compound	symmetry	functional	largest atomic moment [μB]	magnetisation [T]	size of the spin polarisation at Fermi level [%]	lead of parallel spins over the best other order [meV per magnetic atom]
CsBe11Hf12VTe12	Cm, monoclinic	r²SCAN+rVV10	1.31	0.00	0.00	-71
ReFeIr2 intermetallic	P4/mmm, tetragonal	r2SCAN	3.21	0.00	0.00	-16